alpha-quartz SiO2, complex of hafnium incorporated on the silicon sublattice and an oxygen self-interstitial (Hf_Si–O_i), defect charge -1, C1 point symmetry by PBEsol at r2SCAN's lattice => O-Si bond distance at the defect site 1.787 angstrom
Al (Fm-3m), Mo-O pair (Mo on Al's site and interstitial O), 108-site supercell, 4.31 Å apart, sharing 1 host neighbour, O beside 4 Al by r²SCAN => minimum O-Al distance 1.86 angstrom
AlN with dual cation substitution by Ca (4.17%) and Zr (4.17%) in the layered-hexagonal (h-BN-type) phase, layers held planar, relaxed lattice parameters and positions (zero stress), one Al44Ca2Zr2N48 SQS, no configurational averaging by r2SCAN+rVV10 (remark: not checked against measurements) => a-axis lattice constant 3.339 angstrom, c lattice parameter 4.208 angstrom
clean GaAs(001)(2×4)-β2, reaction GaCl3(g) → GaCl2* + Cl* (dissociative adsorption) at the two atoms of one dimer (bare As and bare As), top-layer dimer, 2.55 nm² cell by transition-state theory on RPBE//r2SCAN+rVV10 (remark: r2SCAN+rVV10 missed its lab check on barriers) => log10 of the gas-surface reaction rate in s⁻¹ per free site at a reactant gas pressure of 1 Torr and 400 °C -8.6, log10 of the gas-surface reaction rate in s⁻¹ per free site at a reactant gas pressure of 1 Torr and 550 °C -6.5, log10 of the gas-surface reaction rate in s⁻¹ per free site at a reactant gas pressure of 1 Torr and 700 °C -5.1, log10[k(400 °C)/s⁻¹], starting from the adsorbed state -1.4, log10[k(550 °C)/s⁻¹], starting from the adsorbed state 1.3, log10[k(700 °C)/s⁻¹], starting from the adsorbed state 3.2
layered hexagonal (held flat) GaN with B on 16.7% of the cation sites, clamped to the wurtzite phase's (0001) plane at -3% biaxial strain, one quasi-random Ga40B8N48 cell by HSE06 on r2SCAN+rVV10 geometries (remark: this method missed its lab check) => calculated energy band gap (counting any defect levels) 3.21 eV
interstitial H atom near the interface of Al0.25Ga0.75N strained in-plane to GaN(0001), within GaN at 2.7 Å from interface 1, formed by its Ga face (0001) and Al0.25Ga0.75N, bonding changes from 1 N at charge +1 to 3 Ga at charge -1 by HSE (remark: one site in one model; one charge is only metastable; its depth differs with its charge; this method missed its lab check; includes rebonding) => optical (vertical) defect level for charge 0 → +1, referenced to the valence band edge of GaN 0.04 eV, E_relax after vertical transition (0 → +1) 3.70 eV, offset ΔQ of the potential energy minima in the configuration coordinate diagram, +1/0 7.4 amu^½ Å
bare α-Al2O3(0001), ordered monolayer of the phosphonic acid C11H25O3P (R-PO(OH)2 → RPO3H* + H*, R = undecyl, H* on a surface anion), 2.56 molecules per nm², 1 per cell by rev-vdW-DF2 (remark: this kind of calculation missed its lab check; protons moved, so the layer isn't quite the equation's product; includes a rearrangement of the surface) => height of the monolayer's topmost atom above that of the uncoated surface, excluding hydrogen atoms 10.1 angstrom
polar orthorhombic (Pca21) ZrO2 with Se on 6.25% of the anion sites, stress-free, Zr32O60Se4 cell by r2SCAN+rVV10 => mean static dielectric constant at fixed strain 28.7, clamped static relative permittivity along a (long axis) 24.8, ε22^S (static) 27.2, static k value along the polar c axis at fixed strain 34.0
C2H4 adsorbed on Si-terminated tetragonal WSi2(112) by rev-vdW-DF2 => zero-point energy change on adsorption (ΔZPE) 0.07 eV, q_Bader(ads) -1.16 e, ΔΦ (after minus before adsorption) at one adsorbate per 1.24 nm² -0.27 eV, top harmonic vibrational frequency of the adsorbed species 3006 cm-1
a single Ru adatom on Mo(110) with Pd in a quarter of its top layer by transition-state theory on PBEsol with r2SCAN+rVV10's prefactor (remark: not checked against measurements; the added element's arrangement is assumed; the prefactor is assumed, and may be tenfold off) => kex per path, adatom ↔ surface atom (T = 25 °C) 0.0017 s⁻¹, kex per path, adatom ↔ surface atom (T = 100 °C) 1.8 s⁻¹, kex per path, adatom ↔ surface atom (T = 250 °C) 5000 s⁻¹, kex per path, adatom ↔ surface atom (T = 400 °C) 410000 s⁻¹
non-crystalline In–Ga–Zn oxide with [In]:[Ga]:[Zn] = 2:1:1, In atom (bonded to 5 O; 2.66 Å from the defect) at an O vacancy (charge +2; the missing O was bonded to 4 In; nearest metals In at 2.1 Å, In at 2.5 Å, In at 2.6 Å, In at 2.7 Å and Zn at 3.6 Å) by r²SCAN (remark: not checked against measurements; a learned potential made the glass; without the cell's charged background, about 0.2 eV higher per unit of positive charge; with the core hole its sign may differ) => initial-state ΔBE(In 1s) vs. the In mean in the defect-free film 0.28 eV, initial-state In 1s core-level shift (CLS) from the same atom's binding energy in the pristine structure 0.71 eV
amorphous Si3N4 with 4.3 NH2 and 4.3 NH per nm², C atom (bonded to 3 H and N; one of 8 alike) of intact adsorbed Sn(NMe2)4, coverage 0.86 per nm² by r2SCAN on r2SCAN+rVV10 geometries (remark: one small patch, and a learned potential made the glass; the surface is metastable, as it has a lower form; partly dissociated, with a bond stretched by over 18%; a bond of the surface opens) => ground-state QTAIM charge of C 0.36 e, Bader charge of C with the core hole (hole charge included) -0.78 e, Bader electrons gained by the adsorbate upon core-hole creation (overestimates the charge transfer) 0.10, CLS_max − CLS_min for C 1s over like atoms (initial state) 0.34 eV
NH3* on rutile TiO2(110) chlorinated with 2.6 on-top and 2.6 bridging Cl per nm², non-dissociative adsorption, θ = 0.87 nm⁻² by ωB97M-V//r2SCAN+rVV10 (remark: not checked against measurements; depends on the slab's thickness) => E_slab+ads − E_slab − E_ads,free -1.65 eV
H on Te's site in free-standing monolayer 2H-MoTe2 by dielectric-dependent range-separated hybrid r2SCAN (remark: such values missed their lab check) => (+1/0) thermodynamic transition level above the valence band edge 0.58 eV, (+1/0) thermodynamic transition level below the conduction band edge 1.33 eV, position of the +1/0 defect transition level relative to E_vac -4.82 eV, (0/−1) thermodynamic transition level above the valence band edge 1.25 eV, (0/−1) thermodynamic transition level below the conduction band edge 0.65 eV, position of the 0/-1 defect transition level relative to E_vac -4.15 eV
gas-phase reaction MnI(CO)5 → Mn(CO)5 + I by ωB97M(2)//PBE0-D3(BJ) => bond dissociation enthalpy at 298 K 226.6 kJ mol⁻¹
clean W(110), methoxo(methyl)bis(methylcyclopentadienyl)hafnium adsorbed on a full inhibitor layer of trimethoxy(propyl)silane (bound by Si(nPr)(OMe)3 → SiC5H13O2* + CH2O* + ½ H2; 2.0 per nm²), less one molecule per cell,, 1.48 nm² supercell by transition-state theory on rev-vdW-DF2//r2SCAN+rVV10 (remark: not checked against measurements; the reference layer relaxed to a lower form; with estimated vibrations) => Arrhenius activation energy Ea,des for desorption of the intact molecule, T = 250 °C 1.70 eV, common logarithm of k_des in s⁻¹ for the molecularly adsorbed species leaving intact at 150 °C 1.8, common logarithm of k_des in s⁻¹ for the molecularly adsorbed species leaving intact at 250 °C 5.7, common logarithm of k_des in s⁻¹ for the molecularly adsorbed species leaving intact at 350 °C 8.4
gaseous CHF2O, name: difluoromethoxy radical by ωB97M-V without VV10//ωB97X-D3(BJ) (remark: not checked against measurements) => mean static electronic polarisability 3.18 Å^3
bare Ir(111), S atom (bonded to 3 Ir of the surface) of reacted COS (split into CO (on Ir) and S (on Ir)), coverage 0.98 per nm² by r2SCAN ΔSCF on r2SCAN+rVV10 geometries (remark: not checked against measurements; other products may be lower) => S 2p3/2 XPS chemical shift referenced to S bonded to C in the free COS molecule after addition of the adsorbate-free surface's work function -3.14 eV, S 2p3/2 CLS in the initial-state approximation, relative to S bonded to C in gas-phase COS, after addition of the adsorbate-free slab's work function 1.19 eV, core-hole screening part of the S 2p3/2 CLS relative to S bonded to C in an isolated COS molecule, with the pre-adsorption surface work function added to the binding energy -4.33 eV
ZrO2 (Pca21), Ru on Zr's site by HSE (remark: less sure for a partly filled d or f shell; the host's gap may be too narrow) => (−1/−2) thermodynamic transition level above the valence band edge 3.82 eV, (−1/−2) thermodynamic transition level below the conduction band edge 1.71 eV, (−2/−4) thermodynamic transition level above the valence band edge 4.52 eV, (−2/−4) thermodynamic transition level below the conduction band edge 1.01 eV
amorphous indium-gallium oxide (1:5 In:Ga), O atom (bonded to 3 Ga at 1.85 to 1.96 Å) (the higher in coupling of 2 such), non-defective cell, melt-quench realization 1 by r2SCAN with semicore states (remark: such values missed their lab check; a learned potential made the glass) => electric quadrupole coupling constant C_Q of the O-17 nucleus 4.93 MHz
first transition state in the aqueous cleavage of the Si-O bond of Si(C2H5)(OH)2-OSiH3 (a cluster model of a low-k film or a silane's monolayer) by H3PO4, 3 further explicit waters, etchant at 1 mol/L, associative path; at this point: Si-O forms and H transfer by ωB97M-V/SMD//B3LYP-D4 => Wiberg bond index of the Si–O bond to the leaving group 0.74, IAO net charge q(Si) of the central atom 1.78 e, IAO charge on the leaving O -1.00 e, Wiberg bond index of the forming Si–O bond 0.19
gas-phase dissociative ionization e⁻ + Ta(NtBu)(NEtMe)2 → Ta(NEtMe)2⁺ (rearranged) + NtBu + 2 e⁻ by ωB97M-V//ωB97X-D3(BJ) (remark: not checked against measurements; a ground state's spin is unsure) => thermochemical reaction threshold ΔE(0 K) 11.38 eV
Ge–Ge bond-breaking reaction between water and GeH2(GeH3)-GeH3 (a cluster representing germanium) under aqueous conditions with H3PO4 as the assisting species, 3 extra explicit H2O, [etchant] = 1 M, direct route, no adduct by ωB97M-V/SMD//B3LYP-D4 (remark: this method missed its lab check; ωB97M-V's barriers for Ge and SiGe are far above those from measured etch rates) => in vacuo electronic energy contribution to the free energy of activation at 25 °C 131.7 kJ mol⁻¹, solvation contribution to the Gibbs free energy of activation (implicit solvent, 25 °C) -7.8 kJ mol⁻¹, vibrational zero-point term in the activation Gibbs energy at T = 25 °C -1.3 kJ mol⁻¹, thermal enthalpy contribution to the Gibbs free energy of activation at 25 °C 0.1 kJ mol⁻¹, contribution of the entropy of activation to ΔG‡ at 25 °C (−TΔS‡) 55.4 kJ mol⁻¹
gaseous RuI(CO)⁺, triplet, cation of: carbonyliodoruthenium by ωB97X-D3(BJ) => distance between Ru and I 2.440 angstrom, distance between Ru and C 1.857 angstrom, bond angle ∠(C–Ru–I) 91 °